DFT-PBEsol predicts that the band of the wag of NH2 bonded to Hf and Si (mixed with the twist of NH2 bonded to Hf and Si; the higher in wavenumber of 2 such; one mode per cell) at the reacting site before the step N-HfCl(NH2)2* + NH3 → N-Hf(NH2)3* + HCl (earlier: HfCl4 binds at N-H and loses Cl as HCl, then NH3 replaces the grafted group's Cl with NH2, releasing HCl (twice)) on (0001)-oriented β-Si3N4 with 6.0 NH2 and 6.0 NH surface species per nm² (1.5 nm² surface cell) (remark: not checked against measurements) has an infrared band strength per cell for out-of-plane polarisation of 19 km/mol. DFT-r2SCAN gives Fe migration by the interstitial mechanism in IrO2 in P42/mnm (remark: not checked against measurements) an E_m along [001] of 0.35 eV, a migration energy for three-dimensional diffusion of 2.20 eV and a highest saddle-point energy along the Fe diffusion path relative to bulk Fe of 1.98 eV. PBEsol ΔSCF on HSE06 geometries predicts that an O atom (bonded to 1 Ga at 1.85 Å, 2 Zn at 1.91 to 2.08 Å and 1 In at 2.40 Å; 2.4 Å from the defect's centre; 3.5 Å into the amorphous InGaZn4O7 from the interface) at an O vacancy (charge +2; 2.7 Å into the amorphous InGaZn4O7 from the interface) in a stack of HfO2 on InGaZn4O7 (both amorphous) (remark: atoms' shifts narrowly missed their lab check; one small model of the interface; includes a wider rearrangement of the stack) has an O 1s core-level shift with respect to the mean binding energy in the interior of a-InGaZn4O7 without the defect of 0.64 eV, an oxygen 1s chemical shift excluding final-state screening, referred to the average photoemission line inside the amorphous InGaZn4O7 film without the defect of 0.52 eV and a final-state contribution to the O 1s core-level shift relative to the mean line inside defect-free amorphous InGaZn4O7 of 0.12 eV. r2SCAN+rVV10 on r2SCAN geometries predicts that an added In atom in a-SiCN:H (H content 21 at.%) (charge state q = +1, electron chemical potential at midgap, average over the cells' most stable sites) (remark: not checked against measurements; the glass is a bond-switching model; the guest binds to a flaw of the glass in some cells; the glass settled further in some cells) has a solution energy relative to bulk In of 0.97 eV and a solution energy relative to an isolated In atom of -1.67 eV. r2SCAN ΔSCF on r2SCAN+rVV10 geometries predicts that a surface Al atom (bonded to 9 Al, and to Ge of the adsorbate; 0.2 Å above the adsorbate-free surface's top heavy atom) beside the adsorbed product of the step GeH4 → GeH3* + H* on adsorbate-free Al(111) (at a coverage of 0.91/nm²) (remark: its lab check passed, but had no case like this; the product may have lower forms) has a BE(Al 2p3/2) relative to the Fermi edge with single-line experimental calibration of 72.73 eV, a ΔE_B(Al 2p3/2) relative to the substrate line of 0.08 eV, an Al 2p3/2 core-level shift excluding final-state screening, relative to the same line of the substrate of 0.06 eV and a final-state (screening) contribution to the Al 2p3/2 binding energy shift from the substrate line of 0.02 eV. harmonic transition-state theory on RPBE//rev-vdW-DF2 gives the reaction Ru(Me-amd)2(CO)2* → Ru(CH3NC(CH3)NCH2)(Me-amd)(CO)2* + H* on Ru(0001) precovered with 5.7 CO per nm² (1.59 nm² cell, Me-amd: N,N'-dimethylacetamidinate) (remark: may be too fast, as any rise to the separated fragments isn't counted) a log10 of the reactive sticking probability at 300 °C, assuming no blocking by the layer of -28.8. optB88-vdW//rev-vdW-DF2 predicts that the dissociation of adsorbed PF3 into adsorbed PF2 and F on Rh(100) (remark: the same calculation in rev-vdW-DF2 missed its lab check) has an energy barrier for the surface reaction from the adsorbed initial state of 0.93 eV and an E_a,app (from the gas-phase reactant) of -0.92 eV. DFT-PBEsol predicts that the band of the skeletal bend at Hf bonded to six O (mixed with the In-O stretch of O bonded to two Hf and In; symmetric Hf-O stretch of O bonded to two Hf and In; one mode per cell) at the reacting site after the step O-H* + InMe3 → O-InMe2* + CH4 on hydroxylated monoclinic HfO2(-111) with terminal and bridging OH densities of 2.3 and 2.3 nm⁻² respectively (1.3 nm² surface cell) (remark: such values missed their lab check in r2SCAN+rVV10; another conformer than in r2SCAN+rVV10; noisy force constants; the product may have lower forms) has a harmonic vibrational frequency of 607 cm⁻¹. optB88-vdW//rev-vdW-DF2 gives the reaction Si2H6* → SiH3SiH2* + H* on Si-terminated NiSi2(111) precovered with 7.8 CO per nm² (supercell area of 1.15 nm²) (remark: the same calculation in rev-vdW-DF2 missed its lab check on clean surfaces' barriers; the surface itself rearranges; the layer rearranges into a lower form than its reference; the layer has a lower arrangement that the search missed; counts from the reactant's rearranged layer; the top may be too high, as its layer is in a higher form than the reactant's; the layer is metastable; only an estimate, as no saddle converged) an energy barrier for the surface reaction from the adsorbed initial state of 0.58 eV. DFT-PBEsol predicts that the band of the rock of CH3 bonded to Si (mixed with the antisymmetric Si-C stretch of CH3 bonded to Si; the 2nd highest in wavenumber of 3 such; 2 modes per cell) at the reacting site after the step O-H* + SiMe3(NMe2) → O-SiMe3* + HNMe2 on hydroxylated α-cristobalite SiO2(101) (single silanols, 4.9 OH/nm²) (1.6 nm² surface cell) (remark: such values missed their lab check in r2SCAN+rVV10; the product may have lower forms) has a mean harmonic wavenumber weighted by IR intensity of 745 cm⁻¹. harmonic transition-state theory on RPBE//rev-vdW-DF2 predicts that the reaction Al(iPr-amd)Cl2* → AlCl2* + iPr-amd* on Al/Cu-terminated θ-CuAl2(101) (iPr-amd: N,N'-diisopropylacetamidinate) (remark: the reactant is unbound in this method, so this means little) has a log₁₀ of the forward rate constant k_f (s⁻¹) at 200 °C of 0.3, a log₁₀ of the forward rate constant k_f (s⁻¹) at 300 °C of 2.4 and a log₁₀ of the forward rate constant k_f (s⁻¹) at 400 °C of 4.0. HSE06 on r2SCAN+rVV10 geometries gives an NbOI2-type monolayer of NbOClI (Cl above, I below) (relaxed from a polar start) (remark: not checked against measurements) a 2D polarization (in-plane) of 120 pC/m, a ΔV (vacuum above minus vacuum below) of -1.056 V and a Z_eff per metal atom over its polar displacement of 9.5 e.